With r2SCAN+rVV10//rev-vdW-DF2, we obtain for CHCHCCCHCHC* dissociation into CCHCHCC* and C2H2* on Ir(100) (remark: the same calculation in rev-vdW-DF2 missed its lab check) an activation barrier from the adsorbed reactant of 1.39 eV.
With r2SCAN+rVV10//rev-vdW-DF2, we obtain for the reaction Rh(EtCp)(cod)* → Rh(EtCp)* + cod* on Rh(111) precovered with 5.7 CO per nm² (1.57 nm² cell, cod: 1,5-cyclooctadiene) (remark: the same calculation in rev-vdW-DF2 missed its lab check on clean surfaces' barriers; the barrier may be too high, as the path starts above the reactants' lowest state; DFT didn't follow the whole path; the slab's lower magnetic state isn't used) an activation barrier from the adsorbed reactant of 2.04 eV.